Computed values

SiOCH model surface of methylated a-SiO2 (2.8 Si-CH3/nm², 1.4 OH/nm²), reaction [C4H10O3Si]H* + RuO4 → [C4H10O3Si]ORuO2(OH)* at a full inhibitor layer of butyltrihydroxysilane (bound by Si(nBu)(OH)3 → SiC4H11O3* + H*; 2.8 per nm²), 1.45 nm² cell by r2SCAN+rVV10 (remark: an unconfirmed saddle; one patch of a glass that a learned potential made; the slab may have a lower form) → reacting H-O distance at the transition state 1.16 Å, reacting C-O distance at the transition state 2.51 Å, reacting C-H distance at the transition state 1.43 Å